First-principles data

According to PBEsol, BaZrP2 in R-3m has a ΔE$_f$ of -1.2 eV per atom.
According to r²SCAN+rVV10, the (010) surface of Mg3CdTe4 in Pmn21 (against: water) (remark: about 0.4 eV less on a face of like energy) has a semi-local DFT ionization potential (IP) of 6.06 eV and an E$_{vac}$ − E$_{CBM}$ (semilocal DFT) of 3.32 eV.